Simulation summary

| formula | symmetry | system | theory | remark | result |
|---|---|---|---|---|---|
| HfSn3S5Te3 | P3m1 | - | r2SCAN+rVV10 | - | DOS within ~0.4 eV of EF 0.211 states/eV per atom |
| Mg2CdGeO4 | Cm | - | DFT-PBEsol | - | calculated Eg 0.26 eV |
| CuAg5Sn2 | Pm | -1.5% uniaxial strain along [001] | DFT-PBEsol | - | DOS within ~0.2 eV of EF 0.264 states/eV per atom |
| Re5Fe3 | Cmmm | - | DFT-HSE06 | doubtful: it includes the strain energy of another functional's geometry | heat of formation 0.71 eV atom⁻¹ |